Calculated properties

Compound & System & Theory & Remark & Result \\
\hline
reaction Ta(NH3)Cp(CO)3* → TaCp(CO)3* + NH3* on N-terminated ε-TaN(10-11) & - & optB88-vdW//rev-vdW-DF2 & this method puts whole depositions too far uphill & reaction energy (each species adsorbed separately) -1.66 eV \\
the reaction Ir(CH2CHCHCH2)(Cp)* + H* → Ir(CH2CHCHCH2)* + CpH* on Ir(100) & - & optB88-vdW//rev-vdW-DF2 & this method puts whole depositions too far uphill & reaction energy (each species adsorbed separately) -3.74 eV \\
amorphous carbon-doped silicon oxide (SiCOH) with a methyl/Si molar ratio of unity (represented by Si$_{22}$C$_{22}$O$_{33}$H$_{66}$) & reaction Si-CH3 + H2S → Si-SH + CH4 of one molecule with one Si-CH3 bond, 3 typical bonds, averaged & PBE0-D3(BJ) on r2SCAN+rVV10 geometries & the same calculation in r2SCAN+rVV10 missed its lab check on reaction energies; the glass is a bond-switching model & reaction energy (from the free gas and the empty glass, with the by-product removed to the gas, negative if favourable) -0.69 eV \\
reaction Al(C2H5)2(EtCp)* → Al(C2H5)(EtCp)* + C2H5* on Al/Ru-terminated RuAl(110) & - & rev-vdW-DF2 & this method puts whole depositions too far uphill; an adsorbate's ring lies on the surface, and has nearly left its metal & reaction energy (each species adsorbed separately) -0.24 eV \\
reaction CH$_{3}$OH* → CH$_{3}$* + OH* on Mo/Si-terminated tetragonal MoSi$_{2}$(110) & - & RPBE//rev-vdW-DF2 & not checked against measurements & reaction energy (each species adsorbed separately) -0.52 eV \\
LiF(100) & ligand transfer F* + AlH(CH3)2 → H* + AlF(CH3)2, which hands H to a top Li atom (originally bonded to 5 F), cell area 1.18 nm² & HSE06-D3(BJ)//r2SCAN+rVV10 & not checked against measurements; the ligand ends on another atom & reaction energy (from the separated reactants to the separated products) 0.66 eV \\
dissociation of SiI$_{3}$N(C(CH$_{3}$)(NCH$_{3}$))(CH$_{3}$)* into SiI$_{2}$N(C(CH$_{3}$)(NCH$_{3}$))(CH$_{3}$)* and I* on Co/Si-terminated CoSi$_{2}$(110) & - & rev-vdW-DF2 & not checked against measurements; a lower, chelated state may have been missed & reaction energy (each species adsorbed separately) -2.24 eV \\
dissociation of adsorbed Al(C$_{2}$H$_{5}$)$_{3}$I into adsorbed Al(C$_{2}$H$_{5}$)$_{2}$I and C$_{2}$H$_{5}$ on the (101) surface of θ-CuAl$_{2}$, Al/Cu-terminated & - & RPBE//rev-vdW-DF2 & this method puts whole depositions too far uphill; a bond is so stretched that an adsorbate may be little more than its pieces & reaction energy (each species adsorbed separately) -0.70 eV \\
H-terminated Ge(110) with one H per top-layer Ge atom & etch step (*Ge)(*GeH)2GeH + F(g) → (*Ge)(*GeH)2Ge• + HF(g) (F• taking H), cell area 1.36 nm² & rev-vdW-DF2//r2SCAN+rVV10 & not checked against measurements & reaction energy (from the separated reactants to the separated products) -3.17 eV; reaction energy (from the separated reactants to the adsorbed products, before desorption) -3.35 eV; desorption energy of the gaseous product 0.19 eV \\
the reaction SiH3* → SiH2* + H* on Si-terminated HfSi(210) (axes b < c < a) & - & optB88-vdW//rev-vdW-DF2 & not checked against measurements & reaction energy (each species adsorbed separately) 0.03 eV \\
vitreous Hf$_{2}$Si$_{2}$O$_{5}$N$_{2}$ & reaction Si-N + HBr → Si-Br + H-N of one molecule with one Si-N bond, for a single 1.69 Å bond selected for its low transition-state energy, attacked Si coordinated by 3 O and 1 N, leaving N by 1 Si and 3 Hf at 95°, 97° and 138° to that bond & r2SCAN+rVV10 & this method missed its lab check on reaction energies; a learned potential made the glass; the search is unsure in glasses with a metal; the molecule splits at another bond first; the attacked bond doesn't fully break & reaction energy (from the free gas and the empty glass, negative if favourable) 0.05 eV \\
α-cristobalite SiO2(101) with 4.9 single silanols per nm² & reaction O-Zr(NMe2)3* + N2H4 → O-Zr(NMe2)2(NHNH2)* + HNMe2 (co-reactant's ligand exchange; following O-H* + Zr(NMe2)4 → O-Zr(NMe2)3* + HNMe2; the grafted Zr is bonded to one O and one OH of the surface), 1.63 nm² cell & HSE06-D3(BJ)//r2SCAN+rVV10 & not checked against measurements; other bonds change too; the starting surface has a lower form & reaction energy (from the separated reactants to the separated products) -0.34 eV; reaction energy (from the separated reactants to the adsorbed products, before desorption) -0.94 eV; desorption energy of the gaseous product 0.61 eV \\